Formula, System, Theory, Remark, ⁷¹Ga quadrupole coupling C_Q (eQV_zz/h) [MHz], Quadrupolar asymmetry parameter ηQ
amorphous Ga2O3, "Ga atom (bonded to 5 O; to 6 O without the defect; 2.09 Å from the defect) at an O vacancy (charge +2; the missing O was bonded to 4 Ga; nearest metals Ga at 2.0 Å, Ga at 2.1 Å, Ga at 2.5 Å, Ga at 2.7 Å and Ga at 3.1 Å)", r²SCAN, such values missed their lab check; a learned potential made the glass, -18.9, 0.52
non-crystalline Ga-Zn oxide of metal composition Ga:Zn = 2:1, "Ga atom (bonded to 4 O; 3.88 Å from the defect) at interstitial H (charge +1; as a hydroxyl; nearest metals Ga at 2.3 Å, Ga at 2.6 Å, Ga at 2.7 Å, Ga at 3.1 Å and Ga at 3.3 Å)", r²SCAN, such values missed their lab check; a learned potential made the glass; includes a lasting rearrangement of the glass, 11.1, 0.61